First-principles data

At the r2SCAN level, Lu at the Hf position next to Ti at the Hf position in monoclinic hafnium(IV) oxide (P2_1/c, no. 14) (net charge -1 e) (remark: such values missed their lab check) shows an initial-state O 1s binding-energy shift from the perfect crystal (one atom 0.7 Å from the defect's centre) of 0.12 eV, an initial-state O 1s binding-energy shift from the perfect crystal (one atom 2.3 Å from the defect's centre) of 0.01 eV, an initial-state O 1s binding-energy shift from the perfect crystal (one atom 2.4 Å from the defect's centre) of 0.07 eV, an initial-state O 1s binding-energy shift from the perfect crystal (one atom 2.5 Å from the defect's centre) of -0.37 eV, an initial-state O 1s binding-energy shift from the perfect crystal (one atom 2.9 Å from the defect's centre) of -0.54 eV and an initial-state O 1s binding-energy shift from the perfect crystal (one atom 3.0 Å from the defect's centre, the lower in value of 2 sorts there) of -0.41 eV.
According to ωB97X-D3(BJ), the gas-phase reaction Mo(N(CH3)2)4 + Si(NH2)4 → Mo(NHSi(NH2)3)(N(CH3)2)3 + HN(CH3)2 (second reactant: a molecular model of an amino group; surface modeled: silicon nitride) (remark: the new group bends back onto the metal, which a surface may not allow; a ground state's spin is unsure) has a Mo-N distance (new bond in the first product) of 2.01 Å, a Mo-N Mayer bond order (new bond in the first product) of 0.87 and a Hirshfeld charge on the Mo in the first product of 0.63 e.
According to HSE06, Ba at the Ta position in tritantalum pentanitride (Cmcm, no. 63) (Wyckoff 4c, CN = 6 (N), d_avg = 2.08 Å) has a transition level above valence band (+1/-3) of 1.35 eV and a transition level below conduction band (+1/-3) of 0.92 eV.
At the r2SCAN level, Mn replacing Si at the Σ9 (221) symmetric tilt grain boundary about [1-10] in fluorite-type CoSi2 (solute on the Si site 3.6 Å away from the interface plane, boundary area of 1.27 nm² per solute atom) (remark: not checked against measurements) shows a segregation energy from a substitutional site in bulk CoSi2 (negative if bound) of -0.03 eV.
At the r2SCAN ΔSCF level, Cd at the Ge position in rutile germanium(IV) oxide (P4_2/mnm, no. 136) (charge -2, atom: Ge with 6 O at 1.80 to 1.94 Å, 2.9 Å from the defect) (remark: such values missed their lab check) shows a core-level Ge 2p binding-energy shift (relative to the perfect crystal) of -0.96 eV, an initial-state part of the Ge 2p shift (relative to the perfect crystal) of -0.99 eV and a final-state (screening) part of the Ge 2p shift (relative to the perfect crystal) of 0.03 eV.
At the PBEsol level, the band of the Zn-C stretch of CH2 bonded to C and Zn (one mode per cell) at the reacting site after the step O-SiMe3* + ZnEt2 → O-ZnEt* + SiMe3Et (earlier: SiMe3(NMe2) binds at O-H and loses NMe2 as HNMe2) on α-cristobalite SiO2(101) surface with 4.9 single silanol groups per nm² (in-plane cell area of 1.6 nm²) (remark: not checked against measurements; the product may have lower forms; less sure, as it couples to atoms that were held) shows an infrared intensity (per cell, field normal to the surface) of 15 km/mol.
At the HSE06 level, a Ga vacancy near the Al2O3/In0.5Ga0.5As(001) (As-terminated) interface (depth 5.4 Å in In0.5Ga0.5As from interface 2, the lower (001) In0.5Ga0.5As face, As-terminated, in contact with Al2O3, bonded to 4 As) (remark: one site in one model) shows a net spin moment (charge state -3) of 0.00 μB and a shortest distance across the vacancy, As-As (charge state -3) of 3.49 Å.
At the r2SCAN level, an In atom (neighbours O at 2.08, 2.08, 2.10, 2.14 and 2.28 Å; nearest metal In at 3.03 Å; 2.28 Å from the defect) at an O vacancy (charge +2; the missing O was bonded to 1 In and 2 Ga; nearest metals Ga at 2.1 Å, In at 2.3 Å, Ga at 2.4 Å, Ga at 3.0 Å and In at 3.5 Å) in amorphous In-Ga oxide (In:Ga = 1:1) (remark: such values missed their lab check, which had only other elements; a learned potential made the glass) shows a quadrupole coupling C_Q of ¹¹⁵In of 295 MHz and a field-gradient asymmetry η of 0.35.
At the rev-vdW-DF2 on r2SCAN+rVV10 geometries level, the reaction Ga-O + HCl → Ga-Cl + H-O of one molecule with one Ga-O bond in non-crystalline Ga2O3 (one typical bond, r = 1.85 Å, θ(Ga–O–Ga) = 113°/130° to it, nearest neighbors of attacked Ga: 4 O, of leaving O: 3 Ga) (remark: the same calculation in r2SCAN+rVV10 missed its lab check on reaction energies; a learned potential made the glass; other bonds change too; the search is unsure in glasses with a metal; the molecule falls apart with no barrier; the attacked bond doesn't fully break; includes a lasting rearrangement of the glass) shows a reaction energy (from the free gas and the empty glass, negative if favourable) of 0.62 eV.
According to DLPNO-CCSD(T)/CBS//B3LYP-D4 plus ωB97M-V/SMD solvation, the aqueous reaction HF + SiF3(CH2Cl) → CH3Cl + SiF4 (undissociated molecules at 1 mol/L in pure water, no explicit solvent) (remark: checked against only a few measurements; the continuum hydrates HF too weakly) has a Gibbs energy of reaction at 25 °C of -127.7 kJ/mol.
At the harmonic transition-state theory on RPBE//rev-vdW-DF2 level, the surface reaction Al(N(CH3)2)3(a) → Al(N(CH3)2)2(a) + N(CH3)2(a) on Al/Ni-terminated NiAl(110) with a preadsorbed CO density of 8.5 nm⁻² (in-plane cell area 1.64 nm²) (remark: the surface itself rearranges; any barrier to entering the layer is left out; may be too fast, as any rise to the separated fragments isn't counted) shows a log10 of the reaction probability per collision from the gas (300 °C, if the layer doesn't block it) of -31.0.
At the B3LYP-D4/C-PCM level, the second transition state in the aqueous cleavage of the Si-O bond of Si(CH3)(OH)2-OSiH3 (a cluster model of a low-k organosilicate) by acid hydrolysis with H3O⁺ (no further explicit waters, etchant at 1 mol/L, associative path; at this point: Si-O breaks) shows a Si-O distance (bond to the leaving group) of 2.372 Å and a magnitude of the imaginary frequency of 115 cm-1.
At the HSE06 on r2SCAN+rVV10 geometries level, the antipolar Pbca phase of ZrO2 (epitaxially strained to the (101) plane of the polar phase at -3% biaxial strain, in its own lowest-energy orientation) (remark: not checked against measurements) shows a calculated band gap of 5.50 eV.
At the DD-PBE0 on HSE06 geometries level, Ge at the La position in hexagonal lanthanum sesquioxide (P-3m1, no. 164) (charge 0, spin 1/2, about C3v symmetry, nucleus: La with 7 O at 2.36 to 2.76 Å, 3.91 Å from the atom with the most spin, mean of 6 alike) (remark: this charge is never the stable one; the isotropic part lacks core polarization) shows an isotropic ¹³⁹La hyperfine coupling a of 8.42 MHz and an axial ¹³⁹La hyperfine coupling b (A∥ = a + 2b) of 1.25 MHz.
According to HSE06, Cl_i defect in amorphous In-Zn oxide, cation ratio In:Zn = 1:2 (mean across sites) (remark: a learned potential made the glass; not checked against measurements; a lower hop is often missed; one hop doesn't show how mobile it is; the sites that gave a value needn't be typical) has a lowest single-hop barrier (charge -1, Cl moves to another place) of 1.04 eV.
According to DD-PBE0 on HSE06 geometries, Ca at the Ga position next to Cd at the Ga position in wurtzite gallium mononitride (charge +1, spin 3/2, about C1 symmetry, nucleus: Ga with 4 N at 1.91 to 1.94 Å, 5.45 Å from the atom with the most spin) (remark: a state with opposed spins is lower; the ground state is unsure; the isotropic part lacks core polarization) has an isotropic ⁶⁹Ga hyperfine coupling a of -30.5 MHz and an axial ⁶⁹Ga hyperfine coupling b (A∥ = a + 2b) of -0.41 MHz.